Computed values

Calculations on a two-dimensional structure of VReS4 with PBEsol+SOC yield an IP of 5.66 eV.
Calculations on a two-dimensional structure of GeSe (keeping the SnSe lattice) with HSE06@PBE yield an IP of 5.64 eV.
Calculations on a sheet of SnCl2 with PBEsol yield an IP of 6.60 eV.
With HSE06, we obtain for a two-dimensional structure of PbTiO3 an IP of 5.50 eV.